Computed values

Crystal & Symmetry & System & Functional & Remark & Result \\
\hline
Pt1 S1 Sn1 Te3 & P3m1, trigonal & - & LDA & doubtful: it relaxed to a cell whose proportions differ from the given one's by over 8% & density of states within about 0.2 eV of the Fermi energy 0.457 states/eV per atom \\
Ag1 As1 La1 & P6_3/mmc, hexagonal & - & r2SCAN & without LO-TO splitting & top zone-centre optical mode 201 cm⁻¹ \\
YTl2BiSeS3 & Pm & - & PBEsol & - & ΔEf -0.9 eV atom⁻¹ \\
Nb1 Pt3 Se2 Te6 & P3m1, trigonal & - & r2SCAN+rVV10 & - & mass density 8.908 g/cm3; mean nearest-neighbour distance 2.695 Å; unit-cell parameter a 3.753 Å; c 24.47 Å; avg. NN distance at the Nb site (6 neighbors) 2.804 Å \\
Au2 Pt1 & C2/m, monoclinic & - & CHGNet 0.3.0 (machine-learned potential) & without LO-TO splitting & top zone-centre optical mode 113 cm⁻¹ \\
Ge1 Hf1 O8 Si2 & Cmm2, orthorhombic & at 1.5 GPa & HSE06+BSE & - & n(589 nm) with excitonic effects 2.002 \\
Co1 Pt3 & Pm-3m, cubic & +3.6% shear strain between [110] and [001] & HSE06 & without LO-TO splitting & top zone-centre optical mode 211 cm⁻¹ \\
H1 In1 S1 & P-6m2, hexagonal & - & r2SCAN & - & density of states within about 0.2 eV of the Fermi energy 0.265 states/eV per atom; Fermi velocity averaged over the Fermi surface 5.177 10⁵ m/s \\
Hf2 N4 Ta1 Zr1 & P3m1, trigonal & - & MACE-MPA-0 (machine-learned potential) & - & lowest ω_opt(Γ) (< 0 if imaginary) 86.52 cm⁻¹ \\
L12 Ni3Fe & Pm-3m & -1% uniaxial strain along [110] & EAM (force field) & without LO-TO splitting & top zone-centre optical mode 316 cm⁻¹ \\
MgHf2Zn & P4mm & - & r2SCAN+SOC & - & volume per atom 20 Å³ per atom \\
As5P3 & P3m1 & +2% uniaxial strain along [11-20] & r2SCAN+D3(BJ) & - & volume per atom 23 Å³ per atom \\
Fe2 Mn1 Ni1 & I4/mmm, tetragonal & - & r2SCAN & doubtful: it relaxed to a cell whose proportions differ from the given one's by over 8% & magnetic moment 2.4 Bohr magnetons per atom \\
Bi1 In2 Ni4 Sb1 Ti4 & I-4, tetragonal & - & SOGGA11 & - & calculated Eg (direct) 0.371 eV \\
Nb1 Ta1 Ti1 & Imma, orthorhombic & - & PBEsol+SOC & - & calculated bandgap 0.0 eV \\
Ag1 V1 & Pmma, orthorhombic & - & MACE-MPA-0 (machine-learned potential) & - & ΔEf 0.4 eV atom⁻¹ \\
ordered CaZn0.75Hg0.25As & P1, triclinic & - & HISS & - & calculated bandgap 1.0 eV \\
F6 Fe1 Sc1 & R-3, rhombohedral & - & HSE06 & doubtful & lowest ω_opt(Γ) (< 0 if imaginary) 14.84 cm⁻¹ \\
Ag1 In1 O8 Te2 & C2/m, monoclinic & +3% biaxial strain in the (001) plane, other dimensions held & r2SCANh & - & calculated bandgap 1.3 eV \\
Cs2HfBr5I & I4mm & +2% uniaxial strain along [110] & PET-OMat-S (machine-learned potential) & - & E_strain 0.420 meV per atom; longitudinal stress in uniaxial tension (+) or compression (−) 0.165 GPa \\
ordered Mg0.25Hg0.5Zn0.25Te & P3m1, trigonal & +3.38% shear strain between [11-20] and [0001] & HSE06 & - & mean nearest-neighbour distance 2.764 Å; distance from tellurium to the closest atom in its first coordination shell 2.676 Å; longest Te bond length in the first coordination shell 2.837 Å \\
Al1 Ga1 Pd2 Sr1 & I-4m2, tetragonal & - & r2SCAN & - & mass density 6.533 g/cm3; mean nearest-neighbour distance 2.692 Å; unit-cell parameter a 4.254 Å; c 11.16 Å; avg. NN distance at the Al site (4 neighbors) 2.535 Å \\
Sr2MoO5 & C2 & at 6 GPa & r2SCAN & - & lowest ω_opt(Γ) (< 0 if imaginary) 128.2 cm⁻¹ \\
Hf1 Nb1 Se8 Zr2 & C2/m, monoclinic & -1% biaxial strain in the (100) plane & rVV10 & - & density of states within about 0.4 eV of the Fermi energy 0.366 states/eV per atom; E_strain 1.369 meV per atom; average in-plane stress (tensile positive) -0.896 GPa \\
Pt3 Ru2 & R-3m, rhombohedral & +1.6% biaxial strain in the (0001) plane & r2SCAN & - & density of states within about 0.2 eV of the Fermi energy 1.079 states/eV per atom; E_strain 13.35 meV per atom; average in-plane stress (tensile positive) 8.613 GPa \\
In2Al3P4Sb & R3m & - & HSE06 & - & volume per atom 24 Å³ per atom \\
InB3P2As2 & Amm2 & - & MACE-MPA-0 (machine-learned potential) & - & ΔEf 0.2 eV atom⁻¹ \\
Ni3In2Se2 & R-3m & - & SevenNet-0 (machine-learned potential) & - & lowest ω_opt(Γ) (< 0 if imaginary) 44.22 cm⁻¹ \\
Hf1 Pd6 Zn1 & P4/mmm, tetragonal & +1.5% biaxial strain in the (001) plane, other dimensions held & r2SCAN+D3(BJ)-ATM & - & density of states within about 0.2 eV of the Fermi energy 0.741 states/eV per atom; E_strain 7.863 meV per atom; average in-plane stress (tensile positive) 5.347 GPa \\
Au4 Ge1 Pd4 & I4/mmm, tetragonal & - & r2SCAN & - & lowest ω_opt(Γ) (< 0 if imaginary) 66.10 cm⁻¹ \\
SnZnSe2 & R3m & at 1 GPa & HSE06 & - & calculated Eg (direct) 1.038 eV \\
Fr1 I2 K1 & R-3m, rhombohedral & +3% biaxial strain in the (0001) plane & r2SCAN & - & E_strain 3.285 meV per atom; average in-plane stress (tensile positive) 0.325 GPa \\